{"compound": "two-layer pseudowollastonite (CaO3Si)", "space_group": "C2/c, No. 15", "system": "vanadium-on-Si substitution (site 1 of 2), 1/6 substitution", "method": "r²SCAN+rVV10", "substitution energy [eV]": 1.8}
{"compound": "thortveitite-type Sc2Ge2O7", "space_group": "C2/m", "system": "Pb substituting for Sc, 1 in 6", "method": "optB88-vdW", "remark": "doubtful: it includes the strain energy of another functional's geometry", "substitution energy [eV]": 6.9}
{"compound": "Pt9Sn2Sb (platinum tin antimonide)", "space_group": "P4/mmm, No. 123", "system": "Ir-on-Pt substitution (IrPt) (site 2 of 4), 1/18 substitution", "method": "DFT-r2SCAN", "substitution energy [eV]": 0.5}
{"compound": "Ge3OZr5", "space_group": "P-31m, No. 162", "system": "Pb-on-Zr substitution (PbZr) (8-fold site), 1/30 substitution", "method": "SCAN", "remark": "doubtful: it includes the strain energy of another functional's geometry", "substitution energy [eV]": 3.7}
{"compound": "intermetallic Sr5Bi3", "space_group": "P63/mcm, No. 193", "system": "La-on-Sr substitution (LaSr) (14-fold site), 1/20 substitution", "method": "DFT-r2SCAN", "remark": "doubtful: a missing or small moment may come from starting with too little spin, or none", "substitution energy [eV]": 0.4}
{"compound": "TiTa2", "space_group": "I4/mmm", "system": "Hf substituting for Ta, 1 in 18", "method": "r²SCAN+SOC", "remark": "doubtful: it includes the strain energy of another functional's geometry", "substitution energy [eV]": 0.2}
{"compound": "intermetallic Zr2AuAg", "space_group": "I4/mmm, No. 139", "system": "Zn-on-Ag substitution (ZnAg), 1/8 substitution", "method": "MACE-MPA-0 (machine-learned potential)", "substitution energy [eV]": -0.4}
{"compound": "intermetallic TiCu3Al2", "space_group": "P63/mmc, No. 194", "system": "In-on-Al substitution (InAl), 1/12 substitution", "method": "vdW-DF3-opt1", "remark": "doubtful: it includes the strain energy of another functional's geometry", "substitution energy [eV]": 0.9}